DFT results

crystal & case & functional & remark & result \\
\hline
non-crystalline Si$_3$N$_4$ with 4.3 surface NH$_2$ and 4.3 surface NH per square nanometer & tetrakis(dimethylamido)hafnium adsorbed on a full inhibitor layer of benzoic acid (bound by PhCOOH + NH2* → C7H5O2* + NH3; 4.3 per nm²), slab cell with a surface area of 1.16 nm² & r²SCAN+rVV10 & one patch of a glass that a learned potential made; the slab has a lower form & nearest-neighbour distance from the molecule's Hf to inhibitor H 3.27 Å; Hf height of the precursor above the pristine layer's top heavy atom 2.8 Å; net charge of the adsorbed molecule by Bader charge analysis 0.02 e \\
bare Mo(110) slab & reaction MoF6 → MoF4* + F* + F* at a full inhibitor layer of acetylacetone (enol) (bound by Hacac → C5H7O2* + ½ H2; 3.3 per nm²), slab cell with a surface area of 1.54 nm² & rev-vdW-DF2//r²SCAN+rVV10 & not checked against measurements; the inhibitors move aside, over an unknown barrier & TS energy relative to separated reactants -0.23 eV; reaction energy to the adsorbed products, relative to the separated reactants -0.65 eV \\
amorphous HfO$_2$ surface with an OH density of 6.7 nm⁻² & (dimethylamino)dimethyl(octyl)silane adsorbed, slab cell with a surface area of 2.39 nm² & HSE06-D3(BJ)//r²SCAN+rVV10 & not checked against measurements; includes a rearrangement of the surface; one patch of a glass that a learned potential made & energy of molecular adsorption, with negative values meaning bound -2.14 eV \\
alpha-cristobalite SiO$_2$(101) with a surface Cl concentration of 4.9 atoms nm⁻² & reaction Cl* + RuO4 → RuO4Cl* (bound by one of its O in the place of that Cl), slab cell with a surface area of 1.63 nm² & rev-vdW-DF2//r²SCAN+rVV10 & not checked against measurements & reaction energy to the adsorbed products, relative to the separated reactants 0.31 eV \\
bare Cu(111) & reaction Ru(C6H6)(chd) → C12H13Ru* + H* (by C-H scission; Ru(C6H6)(chd) = (benzene)(1,3-cyclohexadiene)ruthenium) at a full inhibitor layer of aniline (bound by aniline → C6H6N* + ½ H2; 5.4 per nm²), less one molecule per cell,, 1.48 nm² cell, gas at 10 Pa & transition-state theory on r²SCAN+rVV10 & not checked against measurements; a higher saddle may lie on the way; an unconfirmed saddle; with estimated vibrations & Arrhenius activation energy at 250 °C, relative to the adsorbed state 3.65 eV; log10 of the first-order pre-exponential factor for reaction of the adsorbed species in s⁻¹ at 250 °C 13.5; log10 of the rate constant from the adsorbed state in s⁻¹ at 250 °C -21.7; decadic logarithm of the reaction probability per incident molecule at 250 °C -34.1 \\
bare W(110) slab & reaction ZrCl4 → ZrCl3* + Cl* at a full inhibitor layer of aniline (bound by aniline → C6H6N* + ½ H2; 2.7 per nm²), lateral cell area 1.48 nm², under 10 Pa of gas & transition-state theory on r²SCAN+rVV10 & not checked against measurements; the product can fall back, so it assumes a further step that takes 1 s; with estimated vibrations & log10 of net reaction events per site per second at 150 °C, disregarding competing reactions 1.7; log10 of net reaction events per site per second at 250 °C, disregarding competing reactions -1.3; log10 of net reaction events per site per second at 350 °C, disregarding competing reactions -3.3 \\
bare TiN(100) & reaction [C4H9S]* + SiH3(NSi2H6) → NSi2H6* + [C4H9S]SiH3 at a full inhibitor layer of butanethiol (bound by BuSH → C4H9S* + ½ H2; 5.6 per nm²), 1.78 nm² cell, gas at 10 Pa & transition-state theory on r²SCAN+rVV10 & not checked against measurements; from a constrained structure, not a true saddle; the final products' energy is unknown; the reference layer relaxed to a lower form; with estimated vibrations & log10 of net reaction events per site per second at 150 °C, disregarding competing reactions -54.6; log10 of net reaction events per site per second at 250 °C, disregarding competing reactions -44.8; log10 of net reaction events per site per second at 350 °C, disregarding competing reactions -38.2 \\
amorphous RuO$_2$ film on Ru(0001) bearing 3.8 OH/nm² (model of the native oxide on Ru) & reaction [C4H11O3P]* + Ru(tmm)(CO)3 → [C4H11O3P]Ru(tmm)(CO)2* + CO (Ru(tmm)(CO)3 = tricarbonyl(trimethylenemethane)ruthenium) at a full inhibitor layer of butylphosphonic acid (bound by BuPO3H2 + OH* → PC4H10O3* + H2O; 3.8 per nm²), less one molecule per cell,, lateral cell area 1.57 nm², under 10 Pa of gas & transition-state theory on rev-vdW-DF2//r²SCAN+rVV10 & not checked against measurements; an unconfirmed saddle; its electronic state is in doubt; one patch of a glass that a learned potential made; the reference layer relaxed to a lower form; the separated products may be too high; with estimated vibrations & log10 of net reaction events per site per second at 150 °C, disregarding competing reactions -18.0; log10 of net reaction events per site per second at 250 °C, disregarding competing reactions -14.8; log10 of net reaction events per site per second at 350 °C, disregarding competing reactions -12.6 \\
bare Ru(0001) & tricarbonyl(trimethylenemethane)ruthenium adsorbed on a full inhibitor layer of octylphosphonic acid (bound by OctPO3H2 → PC8H18O3* + ½ H2; 5.7 per nm²), 1.57 nm² cell & rev-vdW-DF2//r²SCAN+rVV10 & not checked against measurements & energy of molecular adsorption, with negative values meaning bound -0.30 eV \\
hydroxylated hexagonal La$_2$O$_3$(0001) slab with a surface OH concentration of 10.0 nm⁻² & reaction Ru(tmm)(CO)3 → RuC7H6O3* (in which the surface's O-H bond parts; Ru(tmm)(CO)3 = tricarbonyl(trimethylenemethane)ruthenium) at a full inhibitor layer of butanethiol (bound by BuSH + OH* → C4H9S* + H2O; 5.8 per nm²), less one molecule per cell,, lateral cell area 1.20 nm², under 10 Pa of gas & transition-state theory on ωB97M-V//r²SCAN+rVV10 & not checked against measurements; a higher saddle may lie on the way; an unconfirmed saddle; other bonds change too; the slab has a lower form; the surface has many forms, and lower ones may exist; with estimated vibrations & base-10 logarithm of the reverse rate coefficient in s⁻¹ at 250 °C 12.1 \\
Si(100)-(2×1) surface with one NH$_2$ and one H per dimer and all NH$_2$ groups aligned on one side of the row & reaction N-H* + MoO2Cl2 → N-MoO2Cl* + HCl, lateral cell area 1.18 nm², under 10 Pa of gas & transition-state theory on rev-vdW-DF2//r²SCAN+rVV10 & not checked against measurements; the adsorbed by-product has given its proton to another atom & Arrhenius desorption energy E$_{des}$ of the gaseous product, T = 250 °C 0.72 eV; log10 k$_{des}$ (k$_{des}$ in s⁻¹) for the gaseous product at 250 °C 9.6 \\
Cu2O(100) with 5.6 bridging OH per nm² (a model of copper's native oxide), carrying the product of Ru(C6H6)(chd) → C12H13Ru* + H* (by C-H scission, and then H2O leaves to the gas, taking the surface's OH with it) & reaction Ru(chd)(C6H5)* + H2 → RuH(C6H5)(chd·H)*, 1.43 nm² cell & HSE06-D3(BJ)//r²SCAN+rVV10 & not checked against measurements; a barrierless path may exist; a lower path may exist; the precursor's own reaction is doubtful & E$_{TS}$ − E$_{IS}$, with the adsorbed state as initial state (IS) 1.71 eV; TS energy relative to separated reactants 1.59 eV \\
amorphous WO3 with 4.1 OH per nm² (a model of tungsten's native oxide), carrying the product of O-H* + Mo(MeCp)(CO)2(NO) → O-Mo(CO)2(NO)* + MeCpH & reaction Mo(CO)2(NO)* + H2 → MoH(CO)2(NO)* + H* (with that H on an atom that held the fragment), slab cell with a surface area of 1.46 nm² & r²SCAN+rVV10 & not checked against measurements; one patch of a glass that a learned potential made; the path was followed in a higher electronic state; the precursor's own reaction is doubtful & reaction energy to the adsorbed products, relative to the separated reactants 0.98 eV \\
OH-terminated wurtzite ZnO(0001) with a bridging hydroxyl density of 5.6 nm⁻² & reaction O-H* + Ru(EtCp)2 → O-Ru(EtCp)* + EtCpH (Ru(EtCp)2 = bis(ethylcyclopentadienyl)ruthenium) at a full inhibitor layer of (dimethylamino)trimethylsilane (bound by SiMe3(NMe2) + H* → SiC3H9* + C2H7N; 2.8 per nm²), lateral cell area 1.44 nm², under 10 Pa of gas & transition-state theory on rev-vdW-DF2//r²SCAN+rVV10 & not checked against measurements; from a constrained structure, not a true saddle; the final products' energy is unknown; the polar slab has an unscreened field; with estimated vibrations & log10 of net reaction events per site per second at 150 °C, disregarding competing reactions -55.4; log10 of net reaction events per site per second at 250 °C, disregarding competing reactions -45.1; log10 of net reaction events per site per second at 350 °C, disregarding competing reactions -38.1 \\
bare Co(0001) slab & tricarbonyl(trimethylenemethane)ruthenium adsorbed on a full inhibitor layer of butanal (bound by butanal → C4H7O* + ½ H2; 6.1 per nm²), lateral cell area 1.47 nm², under 10 Pa of gas & transition-state theory on r²SCAN+rVV10 & not checked against measurements; with estimated vibrations & log10 of the fractional coverage of physisorbed or chemisorbed intact molecules in equilibrium with the gas at 250 °C, not counting reactions -10.9 \\
amorphous Al2O3 with 7.2 OH per nm², carrying the product of O-H* + MoO2Br2 → O-MoO2Br* + HBr & reaction MoO2Br* + H2 → MoHOBr(OH)*, 1.11 nm² cell & ωB97M-V//r²SCAN+rVV10 & not checked against measurements; one patch of a glass that a learned potential made; the slab has a lower form & E$_{TS}$ − E$_{IS}$, with the adsorbed state as initial state (IS) 1.87 eV; TS energy relative to separated reactants 1.74 eV; reaction energy to the adsorbed products, relative to the separated reactants 0.30 eV \\